A (101̄3) slab of Ti₃AlB₄N₂ (#194) was studied in r²SCAN, where its surface formation energy equals 3.05 J/m^2.
Within r²SCAN, BaLaPd₄Ge₂Si₂ (#123) is found to have a calculated band gap of 0.00 eV.